{"compound": "reaction Rh(CO)* → Rh* + CO* on Si-terminated MnP-type RhSi(011) (axes b < a < c) precovered with 2.5 Cl per nm²", "system": "supercell area of 1.58 nm²", "method": "optB88-vdW//rev-vdW-DF2", "remark": "this method puts whole depositions too far uphill", "reaction energy with each species adsorbed separately [eV]": 0.75}